- Rb2AgAuH6 [I4/mmm, no. 139]: r2SCAN meta-GGA cell length a 5.957 angstrom, unit cell dimension c 9.119 angstrom
- MoAlB4 [Immm], C substituting for B, 1 in 16: r2SCAN meta-GGA cell length a 2.953 angstrom, lattice parameter b 5.096 angstrom, unit cell dimension c 6.814 angstrom, average distance from the dopant site to its 3 nearest neighbors 1.651 angstrom, change in average atomic volume -0.093 %
- Cr4SnS8 [F-43m, no. 216]: r2SCAN meta-GGA cell length a 10.14 angstrom, crystal density 3.718 g/cm^3, mean nearest-neighbour distance 2.375 angstrom, minimum nearest-neighbour distance 2.343 angstrom
- La3Ga3Al8 [Immm, no. 71], Zn-on-Ga substitution (Zn_Ga) (12-fold site), 1 in 9: r2SCAN meta-GGA cell length a 4.461 angstrom, lattice parameter b 10.18 angstrom, unit cell dimension c 12.93 angstrom, average distance from the dopant site to its 12 nearest neighbors 3.097 angstrom, change in average atomic volume -0.261 %
- Ba2Pd4AuGe3 [P-4m2, no. 115], Hg-on-Au substitution (Hg_Au), 1 in 4: r2SCAN meta-GGA cell length a 4.581 angstrom, unit cell dimension c 10.26 angstrom, average distance from the dopant site to its 4 nearest neighbors 2.732 angstrom, change in average atomic volume 0.506 %
- ScZr4Se8 [R-3m, no. 166]: r2SCAN meta-GGA cell length a 7.533 angstrom, unit cell dimension c 19.18 angstrom
- SrMoF6 [I4/m, no. 87]: DFT (PBEsol) cell length a 6.140 angstrom, unit cell dimension c 8.699 angstrom, crystal density 3.013 g/cm^3, mean nearest-neighbour distance 2.006 angstrom, minimum nearest-neighbour distance 1.950 angstrom
- LiNbFeSn [F-43m], Os substituting for Fe, 1 in 8: r2SCAN meta-GGA cell length a 6.149 angstrom, average distance from the dopant site to its 8 nearest neighbors 2.721 angstrom, change in average atomic volume 1.449 %